aqueous cleavage of the Si-Ge bond of SiH2-Ge on an edge of a ten-atom cage cut from silicon and capped with H, as on a (100) face, with Si elsewhere (a cluster model of SiGe) by HF2⁻, 3 further explicit waters, etchant at 1 mol/L, associative path by ωB97M-V/C-PCM//B3LYP-D4 (remark: this method missed its lab check; no saddle was found, so a constrained structure stands in for it) → free energy of the second transition state (Si–Ge bond breaking) relative to the isolated reactants at 25 °C 71.0 kJ/mol
(010) β-Ga₂O₃ hydroxylated to 5.8 bridging and 5.8 terminal OH/nm², O atom (in C4H10GaO3; bonded to 2 O; accepting an H bond from O) of the adsorbed product of the step O-GaEt2* + O3 → O-GaEt(CH2CH2-OOOH)* (earlier: GaEt3 binds at O-H and loses Et as C2H6), coverage 0.73 per nm² by PBEsol ΔSCF on r2SCAN+rVV10 geometries (remark: not checked against measurements; the product may have lower forms; less sure, as electrons probably drifted into a level that the hole pulls down) → O 1s CLS vs. O bonded to 2 O in gas-phase O₃ -7.22 eV